DFT results

Ba3BiN4 [Immm] was studied in r2SCAN, where its site magnetic moment (max.) equals 0.21 μB, its saturation magnetic polarisation Js equals 0.00 T, its modulus of the electron spin polarization P(EF) equals 0.00 % and its E(lowest non-FM order) − E(FM) equals -43 meV per magnetic atom.

MgNiO2 [R-3m, rhombohedral] was studied in r2SCANh, where its site magnetic moment (max.) equals 1.69 μB, its saturation magnetic polarisation Js equals 0.00 T and its E(lowest non-FM order) − E(FM) equals -3 meV per magnetic atom.

VS2 [I-42d] was studied in r2SCAN, where its site magnetic moment (max.) equals 1.08 μB, its saturation magnetic polarisation Js equals 0.16 T and its E(lowest non-FM order) − E(FM) equals 47 meV per magnetic atom.

Within r2SCAN, Gd2Te2O7 [Fd-3m] (remark: the magnetic order is undecided) is found to have a site magnetic moment (max.) of 6.87 μB, a saturation magnetic polarisation Js of 0.00 T and an E(lowest non-FM order) − E(FM) of -2 meV per magnetic atom.